DFT results

* GaLiO$_{2}$ in I$\bar{4}$2d, No. 122, Vac$_\text{O}$[0], 32-site supercell, all Δμ = 0 relative to the elemental phases: LDA (remark: doubtful: it includes the strain energy of another functional's geometry) defect formation enthalpy ΔH$_{f}$ 4.38 eV
* ZrCrB in P4/nmm, neutral Zr vacancy, 24-atom cell: PBEsol electronic density of states near the Fermi level (within about 0.4 eV) 0.655 states/eV per atom, spin polarization around the Fermi energy -0.68 %, maximum atom-resolved spin moment 0.056 Bohr magnetons
* Sc$_{5}$SiTe$_{4}$ in I4/m, No. 87, (100) slab, film thickness 18.2 Å: r2SCAN+D3(BJ)-ATM (remark: doubtful: it includes the strain energy of another functional's geometry) surface energy 0.99 J/m2
* GeRuZr in Pnma, No. 62: vdW-DF (remark: doubtful: it includes the strain energy of another functional's geometry) heat of formation -0.60 eV/atom
* Cu$_{5}$Pt$_{3}$ in R$\bar{3}$m, No. 166: PBEsol electronic density of states near the Fermi level (within about 0.4 eV) 0.532 states/eV per atom
* Au$_{2}$CsK$_{3}$Sb$_{2}$ in Pm, No. 6, Au$_\text{Cs}$[0], 32-site supercell, all Δμ = 0 relative to the elemental phases: MS-B86bl (remark: doubtful: it includes the strain energy of another functional's geometry) defect formation enthalpy ΔH$_{f}$ 0.69 eV
* O$_{4}$WY in Cmmm, No. 65, Vac$_\text{O}$[0] (3-fold site), periodic cell with 24 atoms: vdW-DF-C09 electronic density of states near the Fermi level (within about 0.4 eV) 0.317 states/eV per atom
* Al$_{4}$Cu$_{3}$La$_{2}$Zn in P$\bar{4}$m2, No. 115, Cu$_\text{Al}$[0] (site 1 of 3), periodic cell with 30 atoms: HISS electronic density of states near the Fermi level (within about 0.4 eV) 0.450 states/eV per atom
* Cs2Li3At5 in C2/m, (010) surface, 4.8 Å film: HSEsol calculated E$_{g}$^dir 4.380 eV
* LaSr$_{2}$Te$_{3}$, (11$\bar{2}$0)-oriented film, thickness ≈ 9 Å, indexed as {110} in the underlying cubic cell: MS-PBEl electronic density of states near the Fermi level (within about 0.2 eV) 0.328 states/eV per atom
* Ba4Sr4Ca5 in I4/m: r2SCAN+D3(BJ)-ATM electronic density of states near the Fermi level (within about 0.4 eV) 1.392 states/eV per atom
* CoCuAl2 in Cmme: HSE06 calculated bandgap 0.00 eV